DFT results

the In(101) (I4/mmm)/GeSe(100) (Pnma) interface was studied in r2SCAN+rVV10 (remark: this method failed a lab check: work of separation), where its work of separation (WoS) equals 0.54 J m⁻².
P63/mmc Ti2GaN(0001) on Pm-3n V3Sn(100) was studied in r2SCAN+rVV10, where its work of separation (WoS) equals 4.30 J m⁻², its minimum interfacial distance equals 2.73 angstrom and its contact potential equals 0.47 eV.
the RuB2(100) (Pmmn)/Ru(0001) (P63/mmc) interface was studied in r2SCAN+rVV10, where its work of separation (WoS) equals 4.60 J m⁻², its minimum interfacial distance equals 2.10 angstrom and its contact potential equals 0.03 eV.
the Rh2S3(001) (Pbcn)/Y3Al5O12(110) (Ia-3d) interface was studied in r2SCAN+rVV10, where its minimum interfacial distance equals 1.58 angstrom.
the LaCu2(0001) (P6/mmm)/HfO2(100) (Pca21) interface was studied in r2SCAN+rVV10 (remark: this method failed a lab check: work of separation), where its work of separation (WoS) equals 1.64 J m⁻².
Within r2SCAN+rVV10, the TiC(100) (Fm-3m)/Ba2CaWO6(110) (I4/m) interface (remark: this method failed a lab check: work of separation) is found to have a work of separation (WoS) of 2.01 J m⁻².
Within r2SCAN with hybrid band edges, a-Al0.6Hf0.4O1.03N0.44/GaN (remark: a learned potential made the glass) is found to have a valence band offset (VBO, barrier for holes) of 0.151 eV.
Within r2SCAN with HSE06 band edges, a WSi2/Si(001) stack, with segregated Cl (remark: this method failed its lab check) is found to have an n-type Schottky barrier of 0.64 eV and a p-type Schottky barrier of 0.47 eV.
Within r2SCAN+rVV10, the Ba2PbO4(001) (I4/mmm)/SiC(100) (F-43m) interface is found to have a work of separation (WoS) of 3.28 J m⁻², a minimum interfacial distance of 1.61 angstrom and an interfacial dipole shift of -2.82 eV.
Pm-3m SrTiO3(110) on Pm-3m CsHgF3(110) was studied in r2SCAN+rVV10, where its work of separation (WoS) equals 1.43 J m⁻², its minimum interfacial distance equals 1.99 angstrom and its interfacial dipole shift equals 0.71 eV.
Within r2SCAN+rVV10, I4/m Ba2CaWO6(101) on P-3m1 TiS2(0001) is found to have a work of separation (WoS) of 0.59 J m⁻², a minimum interfacial distance of 2.88 angstrom and an interfacial dipole shift of -2.50 eV.
the NbAs(103) (I41md)/LaAlO3(11-20) (R-3c) interface was studied in r2SCAN+rVV10 (remark: this method failed a lab check: work of separation), where its work of separation (WoS) equals 0.87 J m⁻².
Within r2SCAN+rVV10 with HSE06 band edges, KH(100) (Fm-3m) with a ZnGa2O4(100) (Fd-3m) overlayer is found to have a valence band offset Ev(ZnGa2O4) − Ev(KH) of -1.89 eV and a conduction band offset Ec(ZnGa2O4) − Ec(KH) of -1.98 eV.
the Ba3V2O8(01-12) (R-3m)/Bi2TeO5(100) (Aem2) interface was studied in r2SCAN+rVV10, where its work of separation (WoS) equals 0.48 J m⁻², its minimum interfacial distance equals 2.51 angstrom and its interfacial dipole shift equals -0.20 eV.
Within r2SCAN+rVV10, the CaCd2Sb2(0001) (P-3m1)/Pb2ZrTiO6(110) (I4mm) [perovskite (100)] interface is found to have a work of separation (WoS) of 0.81 J m⁻², a minimum interfacial distance of 2.32 angstrom and an interfacial dipole shift of 0.83 eV.
Within r2SCAN with HSE06 band edges, a Ta2AlC/InGaP2(110) stack (remark: this method failed its lab check) is found to have an n-type Schottky barrier of 0.56 eV and a p-type Schottky barrier of 1.17 eV.
a HfAl3/Cd2SeTe(110) stack was studied in r2SCAN with HSE06 band edges (remark: this method failed its lab check), where its n-type Schottky barrier equals -0.10 eV and its p-type Schottky barrier equals 1.20 eV.
the CaCrO4(101) (I41/amd)/NaBr(100) (Fm-3m) interface was studied in r2SCAN+rVV10, where its work of separation (WoS) equals 0.38 J m⁻², its minimum interfacial distance equals 2.33 angstrom and its interfacial dipole shift equals -1.02 eV.
Within r2SCAN, a Mo/CdSe(10-10) stack is found to have a specific interface energy γi of 1.16 J m⁻².
ScCu2Ga on Si(110) was studied in r2SCAN, where its specific interface energy γi equals 0.46 J m⁻².
Al(111) deposited on MgAl2O4(001) was studied in r2SCAN+rVV10 (remark: this method failed a lab check: a work of adhesion's change between two substrates), where its interfacial cleavage energy equals 0.51 J m⁻², its work of adhesion (lesser of the work of separation and twice the metal surface energy) equals 0.51 J m⁻² and its contact angle θ equals 121 °.
a PtGe/diamond(111) stack was studied in r2SCAN, where its specific interface energy γi equals 3.99 J m⁻².
Within r2SCAN+rVV10 with HSE06 band edges, Ga3PO7(11-20) (R3m) with a SiC2N4(100) (Pn-3m) overlayer is found to have a valence band offset Ev(SiC2N4) − Ev(Ga3PO7) of 0.31 eV and a conduction band offset Ec(SiC2N4) − Ec(Ga3PO7) of 0.40 eV.
Within r2SCAN+rVV10 with HSE06 band edges, P-3m1 Ta2C(0001) on I-42d AgGaSe2(103) (remark: this method failed a lab check: a barrier's change between two metals on one substrate) is found to have an n-type Schottky barrier of 0.14 eV and a p-type Schottky barrier of 1.25 eV.